First-principles data

formula	symmetry	functional	calculated energy gap [eV]
ordered Sr0.25Ca0.75O	Cmmm, No. 65	HSE06 hybrid DFT	5.06